[DFT-r2SCAN] wurtzite AlN in P63mc, Y on Al's site, charge 0 (remark: such values missed their lab check): initial-state N 1s binding-energy shift from the perfect crystal (mean over 3 atoms 2.2 Å from the defect's centre, the lower in value of 2 sorts there) = -0.49 eV, initial-state N 1s binding-energy shift from the perfect crystal (one atom 2.2 Å from the defect's centre, the higher in value of 2 sorts there) = -0.27 eV, initial-state N 1s binding-energy shift from the perfect crystal (one atom 2.9 Å from the defect's centre) = 0.46 eV, initial-state N 1s binding-energy shift from the perfect crystal (mean over 2 atoms 3.6 Å from the defect's centre) = 0.16 eV
[DFT-r2SCAN] wurtzite gallium mononitride, N vacancy defect neighboring an As atom occupying a N lattice site, charge +1 (remark: such values missed their lab check): initial-state N 1s binding-energy shift from the perfect crystal (mean over 2 atoms 2.8 Å from the defect's centre) = 0.34 eV, initial-state N 1s binding-energy shift from the perfect crystal (one atom 3.5 Å from the defect's centre, the lower in value of 2 sorts there) = 0.64 eV, initial-state N 1s binding-energy shift from the perfect crystal (one atom 3.5 Å from the defect's centre, the higher in value of 2 sorts there) = 0.71 eV, initial-state N 1s binding-energy shift from the perfect crystal (one atom 4.1 Å from the defect's centre) = 0.60 eV, initial-state N 1s binding-energy shift from the perfect crystal (one atom 4.2 Å from the defect's centre, the lower in value of 2 sorts there) = 0.36 eV, initial-state N 1s binding-energy shift from the perfect crystal (one atom 4.2 Å from the defect's centre, the higher in value of 2 sorts there) = 0.60 eV
[DFT-r2SCAN] c-boron nitride, O atom occupying a N lattice site, charge -1 (remark: such values missed their lab check): initial-state N 1s binding-energy shift from the perfect crystal (one atom 5.4 Å from the defect's centre) = -2.58 eV
[DFT-r2SCAN] beta-trisilicon tetranitride, silicon–nitrogen divacancy, charge -1, on the N site with 3 Si at 1.73 Å and the N site with 3 Si at 1.73 to 1.74 Å (remark: such values missed their lab check): initial-state N 1s binding-energy shift from the perfect crystal (one atom 3.3 Å from the defect's centre, the lower in value of 2 sorts there) = -0.52 eV, initial-state N 1s binding-energy shift from the perfect crystal (one atom 3.3 Å from the defect's centre, the higher in value of 2 sorts there) = 0.97 eV, initial-state N 1s binding-energy shift from the perfect crystal (one atom 3.4 Å from the defect's centre) = -0.61 eV, initial-state N 1s binding-energy shift from the perfect crystal (one atom 3.6 Å from the defect's centre) = -0.56 eV, initial-state N 1s binding-energy shift from the perfect crystal (one atom 3.9 Å from the defect's centre) = -0.25 eV, initial-state N 1s binding-energy shift from the perfect crystal (one atom 4.0 Å from the defect's centre, the lower in value of 2 sorts there) = -0.70 eV